calcite lutetium orthoborate [No. 167] by PBEsol, Reuss's bound at 300 K -> Reuss lower bound on the bulk modulus at T = 300 K from GGA-PBEsol 145.7 GPa